Computed values

| Compound | Case | Theory | Remark | Smallest-magnitude principal component of the indium-115 hyperfine interaction [MHz] | Principal ¹¹⁵In hyperfine coupling constant of intermediate magnitude [MHz] | Largest-magnitude principal value of the ¹¹⁵In hyperfine tensor [MHz] |
|---|---|---|---|---|---|---|
| bixbyite diindium trioxide | (Mo_In–N_O) defect complex, charge +1, spin 1/2, on the In site with 6 O at a mean 2.19 Å, about C1 symmetry, nucleus: In with 6 O at 2.17 to 2.25 Å, 3.44 Å from the atom with the most spin | HSE06 | the isotropic part lacks core polarization | 46.0 | 46.1 | 49.0 |